At the optB88-vdW//r2SCAN+rVV10 level, the reaction Ru(tmm)(CO)3 → Ru(tmm)(CO)2* + CO* (Ru(tmm)(CO)3 = tricarbonyl(trimethylenemethane)ruthenium) at a full inhibitor layer of acetic acid (bound by AcOH → C2H3O2* + ½ H2; 7.6 per nm²), less one molecule per cell, on clean (0001) facet of Ru (1.57 nm² cell) (remark: not checked against measurements; from a constrained structure, not a true saddle; the inhibitors move aside, over an unknown barrier) shows an ETS relative to the separated reactants of 2.69 eV, a barrier height measured from the adsorbed state of 3.28 eV and a ΔETS = ETS(with inhibitor) − ETS(without inhibitor), best site on each surface of 5.84 eV.
According to rev-vdW-DF2//r2SCAN+rVV10, the reaction Ru(dmbd)(CO)2* + H2 → Ru(dmbd)(CO)2(H2) (which leaves the surface) on noncrystalline HfO2 having OH at an areal density of 6.7 per nm², plus the surface species produced by Ru(dmbd)(CO)3 → Ru(dmbd)(CO)2* + CO (1.19 nm² cell) (remark: not checked against measurements; a lower path may exist; one patch of a glass that a learned potential made; the precursor's own reaction is doubtful; the reference surface relaxed to a lower form; the saddle may be that of another motion) has an ETS relative to the separated reactants of 0.56 eV.
According to optB88-vdW//r2SCAN+rVV10, the reaction [C2H3O2]* + Mo(MeCp)(CO)2(NO) → [C2H3O2]Mo(MeCp)(CO)(NO)* + CO (Mo(MeCp)(CO)2(NO) = dicarbonyl(methylcyclopentadienyl)(nitrosyl)molybdenum) at a full inhibitor layer of acetic acid (bound by AcOH → C2H3O2* + ½ H2; 7.4 per nm²) on clean (110) facet of W (1.48 nm² cell) (remark: not checked against measurements; an unconfirmed saddle) has an ETS relative to the separated reactants of 1.07 eV and a barrier height measured from the adsorbed state of 1.71 eV.
According to ωB97M-V//r2SCAN+rVV10, the reaction HfCl4 → HfCl3* + Cl* on a-Al2O3 with a surface OH coverage of 7.2 per nm² (1.11 nm² cell) (remark: r2SCAN+rVV10 missed its lab check on barriers; one patch of a glass that a learned potential made; other bonds change too; the slab has a lower form) has an ETS relative to the separated reactants of -2.65 eV.
According to rev-vdW-DF2//r2SCAN+rVV10, the reaction Mo(PhEt)2 → Mo(PhEt)* + PhEt* (Mo(PhEt)2 = bis(ethylbenzene)molybdenum) at a full inhibitor layer of pyridine (bound by pyridine → C5H4N* + ½ H2; 4.6 per nm²) on clean (110) facet of Mo (1.54 nm² cell) (remark: not checked against measurements; a structure isn't fully relaxed; a surface atom is drawn up, over an unknown barrier; from a constrained structure, not a true saddle) has an ETS relative to the separated reactants of 6.38 eV, a barrier height measured from the adsorbed state of 7.05 eV and a ΔETS = ETS(with inhibitor) − ETS(without inhibitor), best site on each surface of 9.28 eV.
At the optB88-vdW//r2SCAN+rVV10 level, the reaction O-H* + Hf(NMe2)4 → O-Hf(NMe2)3* + HNMe2 (Hf(NMe2)4 = tetrakis(dimethylamido)hafnium) at a full inhibitor layer of pivalic acid (bound by tBuCOOH + OH* → C5H9O2* + H2O; 2.8 per nm²) on amorphous SiO2 with 4.1 OH per nm² (1.45 nm² cell) (remark: not checked against measurements; an unconfirmed saddle; one patch of a glass that a learned potential made; the slab has a lower form) shows an ETS relative to the separated reactants of -0.66 eV and a barrier height measured from the adsorbed state of 0.48 eV.
At the ωB97M-V//r2SCAN+rVV10 level, the reaction N-H* + HfCpCl3 → N-Hf(C5H5)Cl2* + HCl (HfCpCl3 = trichloro(cyclopentadienyl)hafnium) at a full inhibitor layer of acetic acid (bound by AcOH + NH2* → C2H3O2* + NH3; 4.3 per nm²), less one molecule per cell, on amorphous Si3N4 with 4.3 NH2 and 4.3 NH per 100 Å² of surface (1.16 nm² cell) (remark: not checked against measurements; its edge-sharing tetrahedra may be unusually reactive; one patch of a glass that a learned potential made; the slab has a lower form) shows an ETS relative to the separated reactants of 0.02 eV, a barrier height measured from the adsorbed state of 1.73 eV, a ΔETS = ETS(with inhibitor) − ETS(without inhibitor), best site on each surface of 0.74 eV, a reaction energy to the adsorbed products, relative to the separated reactants of -0.05 eV and a reaction energy to the fully separated products, referenced to the separated reactants of -0.29 eV.
According to rev-vdW-DF2//r2SCAN+rVV10, the reaction [C2H3O2]* + WF6 → F* + [C2H3O2]WF5* at a full inhibitor layer of acetic acid (bound by AcOH → C2H3O2* + ½ H2; 5.6 per nm²), less one molecule per cell, on bare (100) face of TiN (1.78 nm² cell) (remark: not checked against measurements; from a constrained structure, not a true saddle) has an ETS relative to the separated reactants of 0.00 eV and a barrier height measured from the adsorbed state of 1.91 eV.
At the rev-vdW-DF2//r2SCAN+rVV10 level, the reaction O-H* + butanal → O-(butanal·H)* on hydroxylated monoclinic ZrO2(-111), with 4.5 bridging OH per nm² (1.33 nm² cell) (remark: r2SCAN+rVV10 missed its lab check on barriers) shows an ETS relative to the separated reactants of -0.42 eV.
According to optB88-vdW//r2SCAN+rVV10, the reaction Ru(EtCp)2 → Ru(EtCp)* + EtCp* (Ru(EtCp)2 = bis(ethylcyclopentadienyl)ruthenium) at a full inhibitor layer of butanal (bound by butanal → C4H7O* + ½ H2; 6.1 per nm²) on clean (0001) facet of Co (1.47 nm² cell) (remark: not checked against measurements; a structure isn't fully relaxed; a surface atom is drawn up, over an unknown barrier; the top may be a constrained point on the way into the layer) has an ETS relative to the separated reactants of 4.14 eV and a ΔETS = ETS(with inhibitor) − ETS(without inhibitor), best site on each surface of 4.59 eV.
At the r2SCAN+rVV10 level, the ligand transfer F* + Al(C2H5)3 → C2H5* + AlF(C2H5)2, which hands C2H5 to a top Ga atom (originally bonded to 3 F and 2 O) on (010) surface of fluorinated β-Ga2O3, 11.6 F atoms/nm² (1.37 nm² cell) (remark: this method missed its lab check on barriers; the saddle may be that of another motion; the surface is metastable, as it has a lower form) shows a transition state energy with respect to the separated reactants of -2.48 eV, an energy barrier of the back reaction from the adsorbed products of 0.69 eV and a highest overall barrier between any state and a later state, with the desorption step counted of 1.95 eV.
According to rev-vdW-DF2 on r2SCAN+rVV10 geometries, the reaction As-Se + H2O → As-OH + H-Se of one molecule with one As-Se bond in a-As2Se3 (at one 2.4 Å bond picked as typical, with the attacked As bonded to 3 Se, and the leaving Se to 1 Se and 1 As at an angle of 97° to the bond) (remark: barely checked against measurements; a learned potential made the glass; probably about 0.2 eV too low, to judge by coupled cluster on molecules) has a reaction barrier measured from the free molecule and the empty glass of 1.24 eV and an activation barrier ΔE‡ referenced to the molecule's most stable precursor state at the bond of 1.72 eV.